[r2SCAN+rVV10] pristine AlN(11-20), reaction N2H4(g) → N2H3* + H* (dissociative adsorption; N2H3 goes to the Al atom and H to the N atom) at two bonded surface atoms (bare Al and bare N), computational cell spanning 1.07 nm^2 (remark: charges from the smooth valence density): Bader net charge of the atoms supplied by the gas, at the transition state = -0.17 e, total Bader charge of the atoms that came from the gas, with the products adsorbed = -0.41 e
[r2SCAN+rVV10] bare (101) surface of anatase TiO2, reaction AlMe3 → AlMe2* + Me* (dissociative adsorption), computational cell spanning 1.16 nm^2 (remark: charges from the smooth valence density): Bader net charge of the atoms supplied by the gas, at the transition state = 0.42 e, total Bader charge of the atoms that came from the gas, with the products adsorbed = 0.53 e